Calculated properties

At the DD-r2SCAN level, a Ge atom occupying an Y lattice site in cubic Y<sub>2</sub>O<sub>3</sub> (at the Y site with 6 O neighbors (average distance 2.28 Å), spin moment 0 μB in the +1 charge state and 1 μB in the 0 charge state) (remark: one charge is never the lowest (negative U); one vibration describes it poorly; from an extrapolated curve; such values missed their lab check) shows a S (q = 0, from the q = +1 geometry) of 70. According to DD-r2SCAN, O on As's site next to a vacancy of As in zinc-blende GaAs [F-43m] (net spin 1 μB at charge -1 and 0 μB at charge -2, in a metastable form at charge -1) (remark: one charge is never the lowest (negative U); the same atoms are lower as another defect; one vibration describes it poorly; such values missed their lab check) has a S (q = -1, from the q = -2 geometry) of 44, a ħω_eff, charge state q = -1, along the -1/-2 configuration coordinate of 8 meV, a S (q = -2, from the q = -1 geometry) of 40, a ħω_eff, charge state q = -2, along the -1/-2 configuration coordinate of 14 meV and a photoluminescence linewidth at 0 K for recombination of a valence-band hole with the defect in charge state -2 of 0.11 eV.